When ZrPtS4 in C2/m (-0.8% strain applied along the [001] axis) is calculated with rVV10, the lowest q = 0 optical phonon frequency ν_opt (minus sign if imaginary) is -110.5 cm^-1.

We ran DFT (LDA) on ordered Hf0.5Ti0.5O2 in P4/mmm (lattice fixed to that of HfZrO4) and found that its lowest q = 0 optical phonon frequency ν_opt (minus sign if imaginary) is -329.1 cm^-1.

We ran DFT-PBEsol on Sn2LaTaO6 in Pmm2 and found that its lowest q = 0 optical phonon frequency ν_opt (minus sign if imaginary) is -164.9 cm^-1.

When ZrVSi4 in P2/c is calculated with SevenNet-0 (machine-learned potential), the lowest q = 0 optical phonon frequency ν_opt (minus sign if imaginary) is 74.08 cm^-1.

When Hf2CSi in R-3m is calculated with PET-OMat-S (machine-learned potential), the lowest q = 0 optical phonon frequency ν_opt (minus sign if imaginary) is 116.6 cm^-1.

We ran PET-OMAD-S (machine-learned potential) on TaSiC2 in P63mc and found that its lowest q = 0 optical phonon frequency ν_opt (minus sign if imaginary) is 56.02 cm^-1.

We ran DFT-r2SCAN on Si in C2/m (+0.8% biaxial strain in the (001) plane) and found that its lowest q = 0 optical phonon frequency ν_opt (minus sign if imaginary) is 101.9 cm^-1.

When Ga2InN3 in Immm is calculated with DFT-PBE, the lowest q = 0 optical phonon frequency ν_opt (minus sign if imaginary) is -207.1 cm^-1.

We ran DFT (LDA) on ordered Ga0.5Al0.5N in R3m (+3% (11-20) biaxial strain) and found that its lowest q = 0 optical phonon frequency ν_opt (minus sign if imaginary) is 179.9 cm^-1.

We ran PET-OMat-S (machine-learned potential) on TiWSi4 in Amm2 and found that its lowest q = 0 optical phonon frequency ν_opt (minus sign if imaginary) is 99.01 cm^-1.

When a 2D sheet of germanium telluride (GeTe) (biaxially strained in plane by -1%) is calculated with DFT-PBEsol, the lowest q = 0 optical phonon frequency ν_opt (minus sign if imaginary) is 45.07 cm^-1.

We ran SevenNet-0+D3(BJ) (machine-learned potential) on BiLaO3 in Pmm2 and found that its lowest q = 0 optical phonon frequency ν_opt (minus sign if imaginary) is -156.8 cm^-1.

When Au2Ga3AlP6 in Cm is calculated with PET-OMat-S (machine-learned potential), the lowest q = 0 optical phonon frequency ν_opt (minus sign if imaginary) is 35.83 cm^-1.

We ran PET-OMAD-S (machine-learned potential) on SnGe2Pb2 in R3m and found that its lowest q = 0 optical phonon frequency ν_opt (minus sign if imaginary) is 10.14 cm^-1.

We ran DFT-r2SCAN on PdNi2 in P-3m1 and found that its lowest q = 0 optical phonon frequency ν_opt (minus sign if imaginary) is 92.79 cm^-1.

We ran MACE-MPA-0 (machine-learned potential) on CaLaBi2O6 in Fm-3m and found that its lowest q = 0 optical phonon frequency ν_opt (minus sign if imaginary) is -292.1 cm^-1.

We ran DFT-PBEsol on fluorite-type tin dioxide and found that its lowest q = 0 optical phonon frequency ν_opt (minus sign if imaginary) is 311.5 cm^-1.

When MgCdZnO3 in Imm2 is calculated with MACE-MPA-0 (machine-learned potential), the lowest q = 0 optical phonon frequency ν_opt (minus sign if imaginary) is 78.59 cm^-1.

When B4 magnesium selenide is calculated with DFT-PBEsol, the lowest q = 0 optical phonon frequency ν_opt (minus sign if imaginary) is 53.74 cm^-1.

When YGa3B3 in R3m is calculated with MACE-MPA-0 (machine-learned potential), the lowest q = 0 optical phonon frequency ν_opt (minus sign if imaginary) is -67.81 cm^-1.

When Hf2SnSiO8 in I-4m2 is calculated with SevenNet-l3i5 (machine-learned potential), the lowest q = 0 optical phonon frequency ν_opt (minus sign if imaginary) is 66.23 cm^-1.

We ran SevenNet-0 (machine-learned potential) on Ga2AlNP2 in Imm2 (at 20 GPa) and found that its lowest q = 0 optical phonon frequency ν_opt (minus sign if imaginary) is 80.97 cm^-1.

When ordered Hg0.5Zn0.5S in P3m1 is calculated with PBE+D3(BJ), the lowest q = 0 optical phonon frequency ν_opt (minus sign if imaginary) is 35.10 cm^-1.

We ran MACE-MPA-0 (machine-learned potential) on OsTeSe in Pmn21 and found that its lowest q = 0 optical phonon frequency ν_opt (minus sign if imaginary) is 87.24 cm^-1.